r²SCAN+rVV10 gives the reaction Si3H8(g) + H* → Si2H5* + SiH4(g) (exchange with a surface group; the molecule's Si atom gives one of its own H atoms to the leaving group, and takes the surface's) at a surface Si atom at a step's edge on H-covered Si(001)-2×1 with unrebonded SB steps (4.73 nm² cell) a transition-state interatomic distance of the Si–Si bond made in the reaction of 3.14 Å, a distance between Si and H at the transition state, the shorter of two bonds the reaction forms of 1.60 Å, a TS bond distance Si-H, longer of the two bonds formed in the reaction of 2.24 Å, a TS bond length of the Si–Si bond that is cleaved of 2.82 Å, a transition-state interatomic distance of the Si–H bond broken in the reaction, smaller of two values of 1.52 Å and a TS bond length of the longer of the two Si–H bonds that are cleaved of 1.70 Å.